Calculated properties

Crystal	Symmetry	Case	Method	Remark	Principal ⁹¹Zr hyperfine value (smallest in size) [MHz]	Principal ⁹¹Zr hyperfine value (middle in size) [MHz]	Principal ⁹¹Zr hyperfine value (largest in size) [MHz]
α-quartz O2Si	P3221, no. 154	defect pair of a Cu interstitial defect and a Zr dopant on a Si site (Cu(i)–Zr(Si)), charge +2, spin 1/2, about C1 symmetry, nucleus: Zr with 4 O at 1.88 to 2.06 Å, part of the defect, 3.0 Å from the atom with the most spin	HSE06	hardly checked against measurements for such a metal; the isotropic part is numerically unsure by about 3 MHz; the isotropic part lacks core polarization	3.43	4.24	4.91
m-O2Zr	-	defect pair of interstitial O and a Ta dopant on a Zr site (O(i)–Ta(Zr)), charge 0, spin 1/2, about C1 symmetry, nucleus: Zr with 7 O at 2.06 to 2.30 Å, 3.12 Å from the atom with the most spin	HSE06	this charge is never the stable one; the isotropic part is numerically unsure by about 3 MHz; the isotropic part lacks core polarization	6.01	6.32	6.85